Ru-Au compound RuAu7 (space group No. 225); vdW-DF3-opt1; energy of formation: 0.22 eV/atom
Be2Si2P3Sb (space group C2); DFT-PBEsol; mean electron mass: 0.27 m_e
Be3Hg5S7Se (space group P3m1); DFT (r2SCAN) (remark: doubtful); energy of formation: -0.43 eV/atom
iron cobalt palladium boride Fe4Co3PdB4 (space group No. 38), +3.6% shear, axes [100] and [010]; DFT-PBEsol; density of states within about 0.4 eV of the Fermi level: 0.899 states/eV per atom; spin polarisation near the Fermi level: -31.69 %; largest spin moment on one atom: 1.871 μB; energy relative to the unstrained cell: 4.233 meV/atom; shear stress: 4.213 GPa
Ru3PtAl4 (space group Pmmm); DFT-PBEsol; energy of formation: -0.80 eV/atom
SnCo2SeS2 (space group No. 12); DFT (r2SCAN); density of states within about 0.4 eV of the Fermi level: 0.485 states/eV per atom
Hf6CN2 (space group P-31m); r2SCAN+SOC; computed band gap: 0.00 eV
Pt-Ag compound Pt5Ag (space group No. 123), biaxial ε_∥ = +0.8%, (100) plane; DFT (r2SCAN); lattice constant c: 12.19 Å; density: 19.09 g/cm³; mean distance to the nearest neighbour: 2.759 Å; shortest distance from Pt to its first shell of neighbours: 2.759 Å; longest distance from Pt to its first shell of neighbours: 2.902 Å; strain normal to the (100) plane: -0.767 %
niobium carbide NbC2 (space group No. 191); DFT (r2SCAN); volume: 9.1 Å³/atom
Ti2Ag (space group I4/mmm); r2SCAN+D3(BJ); volume: 16.7 Å³/atom
yttrium scandium gallium nitride Y2ScGaN4 (space group No. 12); DFT-PBEsol; volume: 12.4 Å³/atom
Hf2Ta2S5Se3 (space group No. 156); r2SCAN+D3(BJ); volume: 21.8 Å³/atom